Computed values

B on Si's site next to interstitial Co in diamond cubic Si (space group Fd-3m) (charge 0, spin 1, about C3v symmetry, nucleus: Co with 1 B at 2.17 Å and 9 Si at 2.44 to 2.79 Å, part of the defect and with the most spin) was studied in DD-PBE0 on HSE06 geometries, where its integrated spin magnetization in the atom's Voronoi volume equals 1.577 electrons.